{"compound": "bare (111)-oriented bixbyite In2O3 surface", "system": "etch step CHF3(g) → CHF2 (on 1 O) + F (on 2 In) (CHF3 breaking its C-F bond), computational cell spanning 1.78 nm² in the surface plane", "method": "RPBE//r2SCAN+rVV10", "remark": "not checked against measurements", "E_a (from the adsorbed state) [eV]": 1.72, "barrier height relative to the separated reactants [eV]": 1.76, "backward barrier [eV]": 3.00, "effective barrier (largest energy rise from an earlier to a later state along the pathway) [eV]": 1.76}
{"compound": "fluorinated monoclinic ZrO2(-111), with 18.0 F per nm²", "system": "ligand transfer F* + Si(CH3)4 → CH3* + SiF(CH3)3, which hands CH3 to a top Zr atom (originally bonded to 5 F and 3 O), 1.33 nm² cell", "method": "rev-vdW-DF2//r2SCAN+rVV10", "remark": "r2SCAN+rVV10 missed its lab check on barriers; a higher saddle may lie on the way; a lower path may exist; other bonds change too; the starting site has a lower form; the surface is metastable, as it has a lower form", "E_a from the adsorbed state [eV]": 1.63, "TS energy relative to separated reactants [eV]": 1.32, "transition-state energy relative to the adsorbed products [eV]": 0.88}
{"compound": "AlN(0001) with 75% of the surface Al atoms bearing NH2 and 25% bearing NH3", "system": "reaction N-H* + Ru(tmm)(CO)3 → N-Ru(CO)3(tmm·H)* (with one of the surface's NH2 pulled off it and onto the Ru in the product's settled form, so that the unit has no bond to the surface; Ru(tmm)(CO)3 = tricarbonyl(trimethylenemethane)ruthenium), cell footprint 1.00 nm²", "method": "ωB97M-V//r2SCAN+rVV10", "remark": "r2SCAN+rVV10 missed its lab check on barriers; a lower path may exist; other bonds change too; the polar slab has an unscreened field", "activation barrier relative to the adsorbed state [eV]": 2.79, "TS energy relative to separated reactants [eV]": 2.24}
{"compound": "HfF4 (100)", "system": "ligand transfer F* + BBr3 → Br* + BFBr2, which hands Br to a top Hf atom (originally bonded to 6 F), simulation cell with a 1.52 nm² cross-section parallel to the surface", "method": "rev-vdW-DF2//r2SCAN+rVV10", "remark": "r2SCAN+rVV10 missed its lab check on barriers; a lower path may exist", "E_a from the adsorbed state [eV]": 0.25, "TS energy relative to separated reactants [eV]": -0.12, "transition-state energy relative to the adsorbed products [eV]": 0.23, "overall energy barrier, desorption included (largest energy rise from any state to any later state) [eV]": 0.25}
{"compound": "H-covered Si(001)-2×1, strained by +1.5% in its plane", "system": "reaction Ge (second layer) + Si (top layer) → Ge (top layer) + Si (second layer) (direct exchange between the top two layers; the two bonded atoms swap places directly, with no adatom or vacancy to help), 2.44 nm² cell", "method": "r2SCAN+rVV10", "remark": "not checked against measurements; a bare dimer is flat rather than buckled in some state; on this stretched face a flat dimer may be lower", "activation energy barrier (E_a) [eV]": 3.67, "reverse activation barrier E_a(rev) [eV]": 3.55}
{"compound": "bare W(110) surface", "system": "reaction C5H13O2Si* + H2O → C5H14O2Si + OH* at a full inhibitor layer of trimethoxy(propyl)silane (bound by Si(nPr)(OMe)3 → SiC5H13O2* + CH2O* + ½ H2; 2.0 per nm²), cell footprint 1.48 nm²", "method": "r2SCAN+rVV10", "remark": "this method missed its lab check on layers' densities and losses; a higher saddle may lie on the way; the reference surface relaxed to a lower form", "activation barrier relative to the adsorbed state [eV]": 0.28, "TS energy relative to separated reactants [eV]": -0.12}
{"compound": "methylated amorphous SiO2 as a model for SiOCH, with 2.8 Si–CH3 nm⁻² and 1.4 OH nm⁻²", "system": "reaction OH* + APTES → C9H22NO3Si* + H2O (APTES = (3-aminopropyl)triethoxysilane), cell footprint 1.45 nm²", "method": "ωB97M-V//r2SCAN+rVV10", "remark": "r2SCAN+rVV10 missed its lab check on barriers; one patch of a glass that a learned potential made; the slab may have a lower form", "activation barrier relative to the adsorbed state [eV]": 1.80, "TS energy relative to separated reactants [eV]": 0.31}
{"compound": "(2×1)-reconstructed Si(100) carrying one F on every dimer atom", "system": "etch step (*Si)2(*SiF)Si• + C2F6(g) → (*Si)2(*SiF)SiF + CF3(CF2)(g) (the dangling bond taking F from C2F6), simulation cell with a 1.18 nm² cross-section parallel to the surface", "method": "r2SCAN+rVV10", "remark": "this method missed its lab check on barriers; semilocal DFT tends to lower or remove radicals' barriers", "E_a from the adsorbed state [eV]": 1.07, "TS energy relative to separated reactants [eV]": 0.73, "transition-state energy relative to the adsorbed products [eV]": 1.43, "overall energy barrier, desorption included (largest energy rise from any state to any later state) [eV]": 1.07}